- WMoB4 (space group R3m), Se substituting for B (site 2 of 4), 1 in 16: DFT-r2SCAN (remark: doubtful: it includes the strain energy of another functional's geometry) substitution energy E_sub 4.12 eV
- L10 NiCu (space group P4/mmm), (110) surface, 14.2 Å film: DFT-r2SCAN (remark: doubtful: it includes the strain energy of another functional's geometry) surface formation energy 2.15 J m⁻²
- α′-Ag3In (111) (space group Pm-3m, #221), film 4.9 angstroms in thickness: PBE+D3(BJ) WF 4.20 eV
- hafnium tungsten nitride HfWN2 (space group P-6m2, #187), (11-20) face, film 8.8 angstroms in thickness: DFT-r2SCAN mean density of states in a window of roughly ±0.2 eV centred on EF 0.461 states/eV per atom
- wurtzite InN (space group P63mc), (10-10) surface, 6.2 Å film: DFT-HSE06 EA 4.43 eV [expt.: InN (P63mc): electron affinity = 5.8 eV]
- indium aluminum arsenide InAl5As6 (space group P-3m1, #164), phosphorus-on-arsenic substitution (site 2 of 3), 1-in-18 replacement: DFT-PBE mean density of states in a window of roughly ±0.4 eV centred on EF 0.297 states/eV per atom
- vanadium tantalum molybdenum carbide V2TaMoC4 (space group C2/m, #12): DFT-r2SCAN mean density of states in a window of roughly ±0.2 eV centred on EF 0.436 states/eV per atom
- PdNiGe2 (space group Pmc21): DFT-PBEsol enthalpy of formation -0.43 eV per atom